Formula  Case  Method  Remark  Mean initial-state O 1s binding-energy shift (relative to the same atoms without the defect) [eV]
amorphous form of InGaZnO4  12 O atoms (those within 4 Å of the defect) at interstitial H (charge -1; as H on metal; nearest metals In at 1.9 Å, Ga at 2.0 Å, Zn at 2.6 Å, Ga at 3.1 Å and Zn at 3.4 Å)  DFT-r2SCAN  not checked against measurements; a learned potential made the glass; usually not the lowest form at this charge; without the cell's charged background, about 0.2 eV higher per unit of positive charge  -0.11